With rev-vdW-DF2, we obtain for CrB-type YCo (space group Cmcm) an average volume per atom of 19.5 A^3/atom.

With r²SCAN, we obtain for Zr3Sc3Ru2Pd4 (space group I4/mmm) an average volume per atom of 17.8 A^3/atom.

Calculations on Y2Zn4AlGa3 (space group C222) with MS1 yield an average volume per atom of 17.9 A^3/atom.

With vdW-DF2, we obtain for CIN (space group R3m) (at p = 3 GPa) an average volume per atom of 22.7 A^3/atom.

Calculations on Pb4SnSe2Te3 (space group R3m) ((0001) biaxial strain, ε = -3%) with MACE-MPA-0 (machine-learned potential) yield an average volume per atom of 31.8 A^3/atom.

Calculations on Li2CdSnBr6 (space group R3) with PET-MAD-S 1.6 (machine-learned potential) yield an average volume per atom of 27.5 A^3/atom.

With r²SCAN, we obtain for CsBiIn2Br6 (space group R3) an average volume per atom of 42.0 A^3/atom.

Calculations on Ga4AsPSb2 (space group I-4) with SCAN+rVV10 yield an average volume per atom of 24.6 A^3/atom.

With GFN1-xTB (tight binding), we obtain for SiGe (space group R-3m) ((11-20) biaxial strain, ε = +1%) an average volume per atom of 23.3 A^3/atom.

With r²SCAN, we obtain for TiSiO4 (space group Pnc2) an average volume per atom of 8.9 A^3/atom.

With HSE06, we obtain for CrRh (space group P4/mmm) an average volume per atom of 12.4 A^3/atom.

Calculations on BaAgAl (space group P4/nmm) with SOGGA yield an average volume per atom of 27.7 A^3/atom.